sapphire (alumina), Na_Al, charge -1, spin 1/2, about C1 symmetry, nucleus: O with 4 Al at 1.87 to 2.04 Å, 2.18 Å from the atom with the most spin / PBEsol on HSE06 geometries / isotropic hyperfine parameter a for ¹⁷O -33.4 MHz / A_dip(¹⁷O) (A∥ = A_iso + 2A_dip) -40.5 MHz / ¹⁷O NQCC -4.02 MHz / spin-up minus spin-down electron count in the atom's Voronoi cell 0.251 electrons
HZO (space group Pc, #7), La_Zr–H_i center, polar orthorhombic phase, Hf and Zr in alternate (001) planes, charge +1, spin 1/2, about C1 symmetry, nucleus: O with 1 Zr at 2.13 Å, 2 Hf at 2.15 to 2.24 Å and 1 La at 2.46 Å, 4.68 Å from the atom with the most spin / DFT-HSE06 (remark: a lower, rearranged state exists) / isotropic hyperfine parameter a for ¹⁷O -3.48 MHz / A_dip(¹⁷O) (A∥ = A_iso + 2A_dip) -2.70 MHz / ¹⁷O NQCC -1.77 MHz / quadrupolar asymmetry parameter η_Q 0.71 / spin-up minus spin-down electron count in the atom's Voronoi cell 0.015 electrons / atomic s spin population ρ_s (PAW sphere) 0.001 electrons
monoclinic ZrO2 (space group P21/c), C on O's site next to Si on Zr's site, charge +3, spin 1/2, on the O site with 3 Zr at a mean 2.09 Å, about C1 symmetry, nucleus: O with 1 Si at 1.74 Å and 3 Zr at 2.21 to 2.46 Å, 2.63 Å from the atom with the most spin / r2SCAN on HSE06 geometries (remark: in a test radical the isotropic part was over 25% off the all-electron value) / isotropic hyperfine parameter a for ¹⁷O -9.34 MHz / A_dip(¹⁷O) (A∥ = A_iso + 2A_dip) -3.06 MHz
orthorhombic hafnium oxide (space group Pca21, #29), C_O–V_O center, charge +1, spin 1/2, on the O site with 4 Hf at a mean 2.18 Å and the O site with 4 Hf at a mean 2.18 Å, about C1 symmetry, nucleus: O with 3 Hf at 2.03 to 2.13 Å, 2.78 Å from the atom with the most spin / PBEsol on HSE06 geometries (remark: this charge is never the stable one; the electron may be partly the host's own) / isotropic hyperfine parameter a for ¹⁷O -9.36 MHz / A_dip(¹⁷O) (A∥ = A_iso + 2A_dip) -7.47 MHz / ¹⁷O NQCC 1.16 MHz / spin-up minus spin-down electron count in the atom's Voronoi cell 0.052 electrons
α-quartz silica (space group P3221, #154), Pb_Si, charge -1, spin 1/2, about C1 symmetry, nucleus: O with 2 Si at 1.62 Å, 3.28 Å from the atom with the most spin / DD-PBE0 on HSE06 geometries / isotropic hyperfine parameter a for ¹⁷O -9.39 MHz / A_dip(¹⁷O) (A∥ = A_iso + 2A_dip) -1.06 MHz / ¹⁷O NQCC -5.56 MHz / spin-up minus spin-down electron count in the atom's Voronoi cell 0.016 electrons
monoclinic gallium oxide, Mn_Ga, charge -1, spin 5/2, on the Ga site with 6 O at a mean 2.00 Å, about Cs symmetry, nucleus: O with 2 Ga at 1.80 Å and 1 Mn at 2.06 Å, 2.06 Å from the atom with the most spin / PBEsol on HSE06 geometries / isotropic hyperfine parameter a for ¹⁷O -13.2 MHz / A_dip(¹⁷O) (A∥ = A_iso + 2A_dip) -0.65 MHz / ¹⁷O NQCC 5.72 MHz / spin-up minus spin-down electron count in the atom's Voronoi cell 0.068 electrons
zinc oxide, Li_Zn–Na_Zn center, charge -1, spin 1/2, about C1 symmetry, nucleus: O with 1 Li at 1.93 Å and 3 Zn at 1.93 to 1.95 Å, 2.92 Å from the atom with the most spin / r2SCAN on HSE06 geometries (remark: in a test radical the isotropic part was over 25% off the all-electron value) / isotropic hyperfine parameter a for ¹⁷O -11.9 MHz / A_dip(¹⁷O) (A∥ = A_iso + 2A_dip) -12.6 MHz
magnesium oxide, N_O–V_Mg center, charge +1, spin 1, about Cs symmetry, nucleus: O with 5 Mg at 2.00 to 2.07 Å, 2.97 Å from the atom with the most spin / DFT-HSE06 / isotropic hyperfine parameter a for ¹⁷O -2.06 MHz / A_dip(¹⁷O) (A∥ = A_iso + 2A_dip) -1.41 MHz / ¹⁷O NQCC 1.06 MHz / quadrupolar asymmetry parameter η_Q 0.38 / spin-up minus spin-down electron count in the atom's Voronoi cell 0.013 electrons / atomic s spin population ρ_s (PAW sphere) 0.001 electrons